Task: estimate the B2GP-PLYP-D3(BJ)//ωB97X-D3(BJ) result for the gas-phase dissociation Sc(iPr)Cl2 → ScCl2 + iPr (remark: not checked against measurements).
Answer: bond dissociation energy (BDE) at 0 K 2.84 eV

Task: estimate the CCSD(T)//ωB97X-D3(BJ) result for cleavage of the TiF₄–C₂H₄ bond in gas-phase TiF₄(C₂H₄) (remark: not checked against measurements; some of this molecule's thresholds have a large triples correction).
Answer: bond dissociation energy (BDE) at 0 K 0.16 eV

Task: estimate the B2GP-PLYP-D3(BJ)//ωB97X-D3(BJ) result for the gas-phase dissociation W(CO)4(PMe3) → W(CO)4 + PMe3 (remark: not checked against measurements).
Answer: bond dissociation energy (BDE) at 0 K 2.45 eV

Q: What does PBE0-D3(BJ)//ωB97X-D3(BJ) give for the gas-phase dissociation AsCl2(hmds) → AsCl(hmds) + Cl (hmds: bis(trimethylsilyl)amido) (remark: not checked against measurements)?
A: The bond dissociation energy (BDE) at 0 K is 3.22 eV.

Q: What does PBE0-D3(BJ)//ωB97X-D3(BJ) give for gas-phase homolytic dissociation of ScCl₃(py) into ScCl₂(py) and an Cl atom (py: pyridine) (remark: not checked against measurements)?
A: The bond dissociation energy (BDE) at 0 K is 5.20 eV.

Task: estimate the r²SCAN-D4//ωB97X-D3(BJ) result for the gas-phase dissociation La(NH2)(OEt)2 → La(OEt)2 + NH2 (remark: not checked against measurements).
Answer: bond dissociation energy (BDE) at 0 K 3.62 eV

Task: estimate the CCSD(T)//ωB97X-D3(BJ) result for the gas-phase dissociation Bi(NMe2)3 → Bi(NMe2)2 + NMe2 (remark: not checked against measurements).
Answer: bond dissociation energy (BDE) at 0 K 2.00 eV

Q: What does B2GP-PLYP-D3(BJ)//ωB97X-D3(BJ) give for the gas-phase dissociation Mg(SiMe3)2 → Mg(SiMe3) + SiMe3 (remark: not checked against measurements)?
A: The bond dissociation energy (BDE) at 0 K is 2.24 eV.

Q: What does r²SCAN-D4//ωB97X-D3(BJ) give for the gas-phase dissociation Sn(OEt)4 → Sn(OEt)3 + OEt (remark: not checked against measurements; a structure keeps a stray imaginary mode)?
A: The bond dissociation energy (BDE) at 0 K is 2.86 eV.

Q: What does PBE0-D3(BJ)//ωB97X-D3(BJ) give for the gas-phase dissociation MnEt(CO)5 → Mn(CO)5 + C2H5 (remark: not checked against measurements)?
A: The bond dissociation energy (BDE) at 0 K is 1.60 eV.

Q: What does CCSD(T)//ωB97X-D3(BJ) give for the gas-phase bond fission Si₂Br₆ → 2 SiBr₃ (parent molecule: hexabromodisilane) (remark: not checked against measurements)?
A: The bond dissociation energy (BDE) at 0 K is 3.21 eV.

Q: What does ωB97M-V//ωB97X-D3(BJ) give for the gas-phase dissociation S(OH)(OtBu) → S(OtBu) + OH (remark: not checked against measurements)?
A: The bond dissociation energy (BDE) at 0 K is 3.12 eV.

Q: What does r²SCAN-D4//ωB97X-D3(BJ) give for the gas-phase dissociation YCl2(OtBu) → YCl(OtBu) + Cl (remark: not checked against measurements)?
A: The bond dissociation energy (BDE) at 0 K is 5.28 eV.

Q: What does PBE0-D3(BJ)//ωB97X-D3(BJ) give for the gas-phase dissociation YH(OiPr)2 → YH(OiPr) + OiPr (remark: not checked against measurements)?
A: The bond dissociation energy (BDE) at 0 K is 4.77 eV.

Q: What does ωB97M-V//ωB97X-D3(BJ) give for the gas-phase dissociation VCl3(NiPr2) → VCl2(NiPr2) + Cl (remark: not checked against measurements)?
A: The bond dissociation energy (BDE) at 0 K is 3.09 eV.

Task: estimate the r²SCAN-D4//ωB97X-D3(BJ) result for the gas-phase dissociation CoCp(vtms) → Co(vtms) + Cp (vtms: vinyltrimethylsilane) (remark: not checked against measurements; a ground state's spin is unsure).
Answer: bond dissociation energy (BDE) at 0 K 4.00 eV